DFT results

HfTaZr (P3m1, trigonal) by DFT (r2SCAN) (remark: doubtful) -> 589 nm reflectivity 52.99 %, n(589 nm) 3.682, absorption index k at 589 nm 3.067, n(193 nm) 1.465, absorption index k at 193 nm 2.131
(100)-oriented W₂Mo₈Cr surface (C2/m, monoclinic), thickness t = 22.9 Å by r2SCAN+rVV10 -> WF 4.36 eV
ilmenite NiTiO3 (R-3), Ge substituting for Ni, 1 in 8 by DFT (r2SCAN) (remark: not the ground state) -> lattice parameter a 5.023 Å, lattice constant c 13.72 Å, average distance from the dopant site to its 6 nearest neighbors 1.935 Å, change in cell volume per atom -0.091 %
Ba2Pt (R-3m), (11-20) surface, 6.8 Å film by SevenNet-l3i5 (machine-learned potential) -> E_surf 0.33 J/m^2
RhCu2Al4 (Cmmm) by DFT-PBEsol -> density of electronic states g(E) within roughly 0.4 eV on either side of the Fermi level 0.231 states/eV per atom
Hf5C4N (I4/m), (001) surface, 9.2 Å film by DFT (r2SCAN) -> mean nearest-neighbor separation 2.250 Å, film thickness t from the outermost nuclear positions 6.944 Å, shortest nearest-neighbor distance 2.177 Å
SnSb₂Te₄ (R3̄m, rhombohedral) by HSE12s -> computed largest spacing between adjacent energy levels near the Fermi level 0.492 eV, computed HOMO-LUMO energy gap ΔEHL 0.492 eV
TaV₂ Laves phase (Fd3̄m, cubic), point defect Ti_V, substitution level 1/16 by AM05 -> density of electronic states g(E) within roughly 0.4 eV on either side of the Fermi level 1.386 states/eV per atom
(100)-oriented La₂Ru₂Al surface (Immm, orthorhombic), thickness t = 6.0 Å by rev-vdW-DF2 -> WF 3.22 eV
SmCo₂B₂ (I4/mmm, tetragonal) by DFT (r2SCAN) -> formation energy from the elements -0.40 eV per atom
SnGeSi₂O₈ (P4̄, tetragonal), point defect Ge_Si⁰, 24-atom cell, chemical potentials of the pure elements by DFT-PBEsol -> formation energy E_f 3.55 eV
EuGa4 (I4/mmm), (100) surface, 4.3 Å film by HISS -> WF 4.22 eV
USbAsO6 (Cm), sheet, 1 layer by r2SCAN+D3(BJ) (remark: doubtful) -> EA 4.17 eV
GaAl₅As₃Sb₃ (Pm, monoclinic) by hybrid DFT (HSE06) -> computed largest spacing between adjacent energy levels near the Fermi level 1.415 eV, computed HOMO-LUMO energy gap ΔEHL 1.415 eV
(100)-oriented Hf₂Rh₂In surface (P4/mbm, tetragonal), thickness t = 11.3 Å by PET-MAD-S 1.6 (machine-learned potential) -> E_surf 1.90 J/m^2
RhNbO4 (P2/c), (001) surface, 12.8 Å film by hybrid DFT (HSE06) -> EA 5.01 eV